Q: What does LDA give for antipolar orthorhombic (Pbca) Hf0.5Zr0.5O2 with Mg on 6.25% of the cation sites and compensating vacancies on 3.12% of the O sites (clamped to the polar phase's (111) plane at -2% biaxial strain, in its own lowest orientation, one quasi-random Hf15Zr15Mg2O62 cell) (remark: not checked against measurements)?
A: The shortest edge of the pseudocubic cell is 4.928 Å, the middle edge of the pseudocubic cell is 5.007 Å and the longest edge of the pseudocubic cell is 5.132 Å.

Task: estimate the LDA result for t-phase (P42/nmc) HfO2 containing 12.5 at.% La on a cation basis and compensating V_O on 3.12% of the O sites, with La successively filling adjacent cation planes parallel to (001) of the polar phase (Hf28La4O62 supercell, zero stress) (remark: not checked against measurements; the tetragonal cell is distorted, and is tetragonal only on average).
Answer: shortest edge of the pseudocubic cell 5.071 Å, middle edge of the pseudocubic cell 5.103 Å and longest edge of the pseudocubic cell 5.129 Å

Task: estimate the r2SCAN+rVV10 result for antipolar Pbca-ZrO2 with 12.5% of the host cations replaced by aluminum and 3.12% of the oxygen sites left vacant to compensate (epitaxially strained to the (001) plane of the polar phase at -2% biaxial strain, in its own lowest-energy orientation, single Zr28Al4O62 SQS) (remark: not checked against measurements).
Answer: shortest edge of the pseudocubic cell 4.926 Å, middle edge of the pseudocubic cell 5.138 Å and longest edge of the pseudocubic cell 5.196 Å

Task: estimate the LDA result for antipolar Pbca-ZrO2 with 12.5% of the host cations replaced by gallium and 3.12% of the oxygen sites left vacant to compensate (epitaxially strained to the (001) plane of the polar phase at 0% biaxial strain, in its own lowest-energy orientation, single Zr28Ga4O62 SQS) (remark: not checked against measurements).
Answer: shortest edge of the pseudocubic cell 4.996 Å, middle edge of the pseudocubic cell 5.002 Å and longest edge of the pseudocubic cell 5.191 Å

Q: What does PBEsol give for tetragonal (P42/nmc) HfO2 with Gd on 12.5% of the cation sites and compensating vacancies on 3.12% of the O sites (clamped to the polar phase's (111) plane at 0% biaxial strain, in its own lowest orientation, one quasi-random Hf28Gd4O62 cell) (remark: not checked against measurements; the tetragonal cell is distorted, and is tetragonal only on average)?
A: The shortest edge of the pseudocubic cell is 5.117 Å, the middle edge of the pseudocubic cell is 5.125 Å and the longest edge of the pseudocubic cell is 5.126 Å.

Task: estimate the r2SCAN+rVV10 result for Ca/W co-doped tetragonal Hf0.5Zr0.5O2 (P42/nmc) with 3.12% Ca and 3.12% W on the cation sites (zero pressure, one Hf15Zr15CaWO64 SQS) (remark: not checked against measurements).
Answer: shortest edge of the pseudocubic cell 5.070 Å, middle edge of the pseudocubic cell 5.080 Å and longest edge of the pseudocubic cell 5.193 Å

Task: estimate the r2SCAN+rVV10 result for antipolar Pbca-HfO2 with 12.5% of the host cations replaced by aluminum and 3.12% of the oxygen sites left vacant to compensate (epitaxially strained to the (111) plane of the polar phase at +2% biaxial strain, in its own lowest-energy orientation, single Hf28Al4O62 SQS) (remark: not checked against measurements).
Answer: shortest edge of the pseudocubic cell 4.994 Å, middle edge of the pseudocubic cell 5.083 Å and longest edge of the pseudocubic cell 5.221 Å

Q: What does LDA give for tetragonal (P42/nmc) ZrO2 with Ge on 3.12% of the cation sites and Sn on 3.12% of the cation sites (stress-free, one quasi-random Zr30GeSnO64 cell) (remark: not checked against measurements)?
A: The shortest edge of the pseudocubic cell is 5.028 Å, the middle edge of the pseudocubic cell is 5.036 Å and the longest edge of the pseudocubic cell is 5.107 Å.